Within r2SCAN, C on As's site in zinc-blende InAs (F-43m) (charge -1) (remark: the host's gap nearly or wholly closes in this functional) is found to have a spring constant along the C–In axis for each of the 4 nearest In atoms of 6.5 eV/Å². interstitial O in amorphous In-Ga-Zn oxide (In:Ga:Zn = 1:1:2) (at a site where it rests at charge 0 as a peroxide ion, with O bonded to Ga at 1.89 Å, Ga at 1.97 Å, and O bonded to Zn at 2.10 Å, In at 2.14 Å, Fermi level at the conduction band minimum, against ½O2) was studied in HSE06 (relaxed in HSE06) (remark: a learned potential made the glass; not checked against measurements, and a related check on crystals missed; one site in one model; includes a lasting rearrangement of the glass), where its energy required to form the defect in charge state -2 equals -1.18 eV.